Calculations on orthorhombic ZnGeN2 (+2% biaxial strain in the (001) plane) with PBE+D3 yield a reciprocal of the direction-averaged inverse hole effective mass of 0.396 m_e, a ΔE vs. the undeformed cell of 10.23 meV atom⁻¹ and a mean in-plane stress σ∥ (positive = tensile) of 6.770 GPa. With DFT-LDA, we obtain for TiMoSe4 (P-6m2) (-0.75% uniaxial strain along [0001]) a calculated E_gap of 0.00 eV. With DFT (PBE), we obtain for GeSi13 (R3m) a reciprocal of the direction-averaged inverse hole effective mass of 0.220 m_e. With r2SCAN meta-GGA, we obtain for Al2 In1 La2 Sb1 (Imm2) (remark: without LO-TO splitting) a highest optical phonon frequency at Γ of 334 cm-1.